DD-RSH-CAM run on pyrochlore yttrium digermanate, germanium self-interstitial (remark: further charges may be stable) finished: transition level above valence band (+4/+2) = 3.98 eV, transition level below conduction band (+4/+2) = 2.58 eV, transition level above valence band (+2/0) = 5.06 eV, transition level below conduction band (+2/0) = 1.50 eV
DFT (r2SCAN) run on FeCo3Ga4 (P4/mmm), (110) surface, ending in FeCo3Ga4 over FeCo3Ga4 finished: tensile surface stress averaged over directions = 2.6 N/m
hybrid DFT (HSE06) run on Sr4IrO6 (R-3c), (10-11) surface, ending in O over 2 Sr, from the bulk band edges finished: electron affinity = 1.5 eV
DFT (r2SCAN) run on (10-11) silver monofluoride surface (P6_3/mmc, #194), terminated by a half layer of F, with Ag beneath finished: tensile surface stress averaged over directions = 0.3 N/m
hybrid DFT (HSE06) run on lithium hexafluorogermanate (P4_2/mnm, #136), fluorine monovacancy, Wyck. 4f, x/a = 0.28, y/b = 0.28, z/c = 0 finished: transition level above valence band (+1/0) = 5.73 eV, transition level below conduction band (+1/0) = 3.08 eV, transition level above valence band (0/-1) = 6.00 eV, transition level below conduction band (0/-1) = 2.81 eV
r2SCAN with HSE06 band edges run on scheelite-type yttrium orthotantalate, hydrogen interstitial defect, at the defect's most favorable μ limit finished: formation energy with Fermi level in mid gap = 1.28 eV
r2SCAN+rVV10 with HSE06 band edges run on BaSe3 (P-421m), Sb on Se's site, site 2c at 0 0.5 0.17 finished: unpaired electrons (charge +1) = 0.00, unpaired electrons (charge 0) = 1, unpaired electrons (charge -1) = 0.00
DFT (r2SCAN) run on (211) PdPb2 surface (I4/mcm, #140), Pd-terminated, with Pb beneath finished: outer atoms move out from slab middle (Pd) = -0.55 Å